First-principles data

| crystal | case | theory | result |
|---|---|---|---|
| fourth transition state in the aqueous cleavage of the Si-O bond of Si(NH2)3-OSiH3 (a cluster model of silicon oxynitride) by water (helped by H3PO4) | 3 further explicit waters, etchant at 1 mol/L, associative path; at this point: H transfer | ωB97M-V/SMD//B3LYP-D4 | Si-O Wiberg bond order (bond to the leaving group) 0.70; intrinsic atomic orbital charge on the central Si 1.82 e; intrinsic atomic orbital charge on the leaving O -1.01 e |
| the first intermediate in the aqueous cleavage of the Si-O bond of SiH-O at a corner of the cage Si4O6, whose other corners bear H (a cluster model of hydrogen silsesquioxane) by water | 3 further explicit waters, in pure water, associative path; at this point: adduct | ωB97M-V/SMD//B3LYP-D4 | Si-O Wiberg bond order (bond to the leaving group) 0.63; intrinsic atomic orbital charge on the central Si 1.59 e; intrinsic atomic orbital charge on the leaving O -1.00 e |
| TS3 (aqueous Si–O cleavage by HF2⁻, Si(OSiH3)3-OSiH3 cluster model of SiO2) | 3 further explicit waters, etchant at 1 mol/L, associative path; at this point: Si-O breaks | ωB97M-V/SMD//B3LYP-D4 | Si-O Wiberg bond order (bond to the leaving group) 0.22; intrinsic atomic orbital charge on the central Si 1.94 e; intrinsic atomic orbital charge on the leaving O -0.88 e |
| transition state of the first step in aqueous-phase Si-O cleavage of the SiO2 model compound SiF3-OSiH3 by H3PO4 plus H3O⁺ | 3 further explicit waters, etchant at 1 mol/L, its parts already together, associative path; at this point: Si-O forms | ωB97M-V/SMD//B3LYP-D4 | Si-O Wiberg bond order (bond to the leaving group) 0.76; intrinsic atomic orbital charge on the central Si 2.06 e; intrinsic atomic orbital charge on the leaving O -1.02 e; Si-O Wiberg bond order (forming bond) 0.23 |
| second intermediate in the aqueous cleavage of the Si-O bond of Si(OSi(OH)3)(OH)2-OSi(OH)3 (a cluster model of SiO2) by HF | 3 further explicit waters, etchant at 1 mol/L, associative path; at this point: adduct | ωB97M-V/SMD//B3LYP-D4 | Si-O Wiberg bond order (bond to the leaving group) 0.33; intrinsic atomic orbital charge on the central Si 1.94 e; intrinsic atomic orbital charge on the leaving O -0.87 e; Si-F Wiberg bond order (new bond) 0.53 |
| second intermediate in the aqueous cleavage of the Si-O bond of SiF3-OSi(OH)F2 (a cluster model of SiO2) by HF with H3O⁺ | 3 further explicit waters, etchant at 1 mol/L, its parts already together, associative path; at this point: adduct | ωB97M-V/SMD//B3LYP-D4 | Si-O Wiberg bond order (bond to the leaving group) 0.57; intrinsic atomic orbital charge on the central Si 1.99 e; intrinsic atomic orbital charge on the leaving O -1.02 e |
| third transition state in the aqueous cleavage of the Si-O bond of Si-OH at a corner of the cage Si4O6, whose other corners bear H (a cluster model of SiO2) by H3PO4 | 3 further explicit waters, etchant at 1 mol/L, associative path; at this point: Si-O breaks | ωB97M-V/SMD//B3LYP-D4 | Si-O Wiberg bond order (bond to the leaving group) 0.17; intrinsic atomic orbital charge on the central Si 1.90 e; intrinsic atomic orbital charge on the leaving O -0.75 e |
| first transition state in the aqueous cleavage of the Si-O bond of Si(NH2)(OH)2-OSiH3 (a cluster model of silicon oxynitride) by F⁻ | 3 further explicit waters, etchant at 1 mol/L, associative path; at this point: Si-F forms | ωB97M-V/SMD//B3LYP-D4 | Si-O Wiberg bond order (bond to the leaving group) 0.65; intrinsic atomic orbital charge on the central Si 1.87 e; intrinsic atomic orbital charge on the leaving O -1.03 e; Si-F Wiberg bond order (forming bond) 0.18 |
| third transition state in the aqueous cleavage of the Si-O bond of SiF3-OPO(OH)2 (a cluster model of phosphosilicate glass) by water (helped by H3PO4) | 3 further explicit waters, etchant at 1 mol/L, associative path; at this point: Si-O breaks | ωB97M-V/SMD//B3LYP-D4 | Si-O Wiberg bond order (bond to the leaving group) 0.15; intrinsic atomic orbital charge on the central Si 2.08 e; intrinsic atomic orbital charge on the leaving O -1.01 e |
| fourth intermediate in the aqueous cleavage of the Si-O bond of SiF3-OSiH3 (a cluster model of SiO2) by H2PO4⁻ | 3 further explicit waters, etchant at 1 mol/L, associative path; at this point: adduct | ωB97M-V/SMD//B3LYP-D4 | Si-O Wiberg bond order (bond to the leaving group) 0.37; intrinsic atomic orbital charge on the central Si 1.94 e; intrinsic atomic orbital charge on the leaving O -0.84 e |
| the second transition state in the aqueous cleavage of the Si-O bond of Si(OSiH3)2(NH2)-OSiH3 (a cluster model of silicon oxynitride) by HF2⁻ | 3 further explicit waters, etchant at 1 mol/L, associative path; at this point: Si-F forms | ωB97M-V/SMD//B3LYP-D4 | Si-O Wiberg bond order (bond to the leaving group) 0.67; intrinsic atomic orbital charge on the central Si 1.88 e; intrinsic atomic orbital charge on the leaving O -1.01 e; Si-F Wiberg bond order (forming bond) 0.10 |
| second transition state in the aqueous cleavage of the Si-O bond of Si(OH)3-OSn(OH)3 (a cluster model of a silicate of Sn) by HF | 3 further explicit waters, etchant at 1 mol/L, associative path; at this point: Si-O breaks | ωB97M-V/SMD//B3LYP-D4 | Si-O Wiberg bond order (bond to the leaving group) 0.22; intrinsic atomic orbital charge on the central Si 1.95 e; intrinsic atomic orbital charge on the leaving O -0.88 e |
| first transition state in the aqueous cleavage of the Si-O bond of SiH-O at a corner of the cage Si4O6, whose other corners bear H (a cluster model of hydrogen silsesquioxane) by HF with H3O⁺ | 3 further explicit waters, etchant at 1 mol/L, its parts already together, associative path; at this point: Si-F forms and H transfer | ωB97M-V/SMD//B3LYP-D4 | Si-O Wiberg bond order (bond to the leaving group) 0.69; intrinsic atomic orbital charge on the central Si 1.62 e; intrinsic atomic orbital charge on the leaving O -1.01 e; Si-F Wiberg bond order (forming bond) 0.18 |
| third transition state in the aqueous cleavage of the Si-O bond of Si(OSiH3)2F-OSiH3 (a cluster model of SiO2) by H3PO4 with H3O⁺ | 3 further explicit waters, etchant at 1 mol/L, its parts already together, associative path; at this point: Si-O breaks | ωB97M-V/SMD//B3LYP-D4 | Si-O Wiberg bond order (bond to the leaving group) 0.21; intrinsic atomic orbital charge on the central Si 1.96 e; intrinsic atomic orbital charge on the leaving O -0.85 e |
| the first transition state in the aqueous cleavage of the Si-O bond of Si(OH)3-OB(OH)2 (a cluster model of borosilicate glass) by HF2⁻ | 3 further explicit waters, etchant at 1 mol/L, associative path; at this point: Si-F forms | ωB97M-V/SMD//B3LYP-D4 | Si-O Wiberg bond order (bond to the leaving group) 0.62; intrinsic atomic orbital charge on the central Si 1.92 e; intrinsic atomic orbital charge on the leaving O -0.89 e; Si-F Wiberg bond order (forming bond) 0.23 |
| first transition state in the aqueous cleavage of the Si-O bond of Si(OH)-O at a corner of the cage Si4O6, whose other corners bear H (a cluster model of SiO2) by acid hydrolysis with H3O⁺ | 3 further explicit waters, etchant at 1 mol/L, associative path; at this point: Si-O forms | ωB97M-V/SMD//B3LYP-D4 | Si-O Wiberg bond order (bond to the leaving group) 0.67; intrinsic atomic orbital charge on the central Si 1.91 e; intrinsic atomic orbital charge on the leaving O -1.00 e; Si-O Wiberg bond order (forming bond) 0.15 |